DFT results

## HF2⁻ attack on Si(SiH3)2(OH)-H (a cluster representing silicon) with Si–H cleavage in water, plus 3 explicit H2O, etchant conc. 1 M, proceeding associatively
DLPNO-CCSD(T)/CBS//B3LYP-D4 plus ωB97M-V/SMD solvation results
remark: this method missed its lab check; the change with temperature is unreliable
log10 of the Eyring rate constant per bond (s⁻¹) at 80 °C and 1 M etchant: 2.6

## reaction MoCp(CO)2(NO)* + O* → MoCp(CO)(NO)* + CO2* on Mo(111)
optB88-vdW//rev-vdW-DF2 results
remark: this method puts whole depositions too far uphill
energy change of the surface reaction, each species adsorbed on its own: 0.26 eV

## CuAl2 (space group I4/mcm), randomly placed Al vacancies, 6.2 per 100 lattice sites, or 9% of the Al sites
PBEsol results
RMS atomic displacement from lattice sites: 0.09 angstrom
largest principal strain against the perfect crystal at equal volume (in any cell, uncertain by up to 2 points): 2.1 %

## Mo substituting for Ru at the Σ3 (112)[1-10] symmetric tilt grain boundary in CsCl-type RuAl, 2.29 solute atoms per nm²
r2SCAN + Landauer transport results
remark: this method missed its lab check on pure metals' clean boundaries; may not be converged
increase in resistance-area product over the clean boundary: 0.322 fΩ m²
area-specific resistance: 0.977 fΩ m²
R̄: 57.2 %
areal Landauer conductance: 0.5853 ×10¹⁵ S/m²

## gas-phase ion-pair formation e⁻ + SnMe2(NH2)2 → SnMe(NH2)2⁺ + CH3⁻ + e⁻
r2SCAN-D4//ωB97X-D3(BJ) results
remark: not checked against measurements
E_th (thermochemical, 0 K): 9.05 eV

## Ge(100) (2×1) reconstructed surface with every dimer atom capped by one H, reaction Ge-H* + SiH2Cl2 → Ge-SiH2Cl* + HCl, A = 1.28 nm² per cell
optB88-vdW//r2SCAN+rVV10 results
remark: not checked against measurements
reaction energy to the adsorbed products, relative to the separated reactants: 0.17 eV
reaction energy from the separated reactants to the separated products: 0.42 eV
energy cost of desorbing the volatile by-product: 0.25 eV

## cuprite Cu2O, B on the O site (B_O)
r²SCAN results
QTAIM charge of the B atom with the defect in the +1 charge state: 0.87 e
QTAIM charge of the B atom with the defect in the 0 charge state: 0.85 e
QTAIM charge of the B atom with the defect in the -1 charge state: 0.80 e

## Si(100)-(2×1) with one OH and one H on each dimer (OH all on the same side of the row) and adsorbed F2, coverage 0.85 per nm², reacted: split into 2 × F (on Si), 1 F-F bond opened
HSE06-D3//r2SCAN+rVV10 results
remark: not checked against measurements
reactive chemisorption energy, gas-phase reference (negative = exothermic): -7.97 eV

## gas-phase dissociation SiCpMe → SiMe + Cp
r2SCAN-D4//ωB97X-D3(BJ) results
remark: not checked against measurements
D_0: 2.92 eV

## baddeleyite-type HfO2, H-C pair (H_i–C_O), charge 0, spin 1/2, on the O site with 3 Hf at a mean 2.08 Å, about C1 symmetry, nucleus: Hf with 6 O at 2.08 to 2.21 Å, 1 C at 2.18 Å and 1 H at 2.24 Å, 2.18 Å from the atom with the most spin
r2SCAN on HSE06 geometries results
remark: this charge is never the stable one; the isotropic part lacks core polarization
isotropic component of the ¹⁷⁷Hf hyperfine tensor: 19.1 MHz
axial hyperfine constant b of hafnium-177 with A∥ = a + 2b: 3.43 MHz

## corundum-type Ga2O3, Ta on the Ga site (Ta_Ga), defects of charge +2 at 1×10²⁰ cm⁻³, no scattering by free electrons or holes, mean over crystal directions
PBEsol (partly with r2SCAN force constants) + T-matrix and Boltzmann transport results
remark: the same calculation in r2SCAN missed its lab check on dopants that give free carriers
κ_lat at 300 K with the defects modeled as pure mass disorder: 13.2 W/mK

## (100) surface of HfF4, reaction Hf* + 4 F* → Hf vacancy + HfF4(g) at a top Hf atom (originally bonded to 6 F), surface area of 1.52 nm² per cell
rev-vdW-DF2//r2SCAN+rVV10 results
remark: not checked against measurements
etch product desorption energy: 2.69 eV

## YAG (Y3Al5O12) (space group Ia-3d), C on Y's site
r²SCAN results
unpaired-spin count for q = +1: 0.0
unpaired-spin count for q = 0: 1
unpaired-spin count for q = -1: 0.0
unpaired-spin count for q = -2: 1
unpaired-spin count for q = -3: 0.0
local magnetic moment on the C atom in charge state 0, within its PAW sphere: 0.46 μB

## reaction RhOF(g) + e⁻ → RhO⁺(g) + F(g) + 2e⁻
ωB97M-V//ωB97X-D3(BJ) results
remark: not checked against measurements
E_th (thermochemical, 0 K): 12.72 eV

## PtSi growth on Si-terminated PtSi(011) (unit cell with b < a < c) by thermal ALD with sequential pulses of Pt(acac)2 and SiH4, doses: 10 Pa for 2 s then 100 Pa for 10 s, with 5 s purges, acac: acetylacetonate
a mean-field microkinetic model on RPBE//rev-vdW-DF2 (worse than guessing on published processes) results
remark: this model missed its lab check; the model has no sink for the precursor's carbon, so any that stays limits growth; saturation is unsure, as dense layers rebuild the surface; no growth of PtSi; that may be false, as this functional puts deposition too far uphill
net growth per cycle (GPC) of Pt at 100 °C: 0.00 atoms/nm²
net growth per cycle (GPC) of Si at 100 °C: 0.00 atoms/nm²
net growth per cycle (GPC) of Pt at 200 °C: 0.00 atoms/nm²
net growth per cycle (GPC) of Si at 200 °C: 0.00 atoms/nm²
net growth per cycle (GPC) of Pt at 300 °C: 0.00 atoms/nm²
net growth per cycle (GPC) of Si at 300 °C: 0.00 atoms/nm²

## WSi2 (space group I4/mmm), randomly distributed O interstitials, c = 5.8/100 per lattice site
PBEsol results
DOS at E_F: 0.12 states/(eV atom)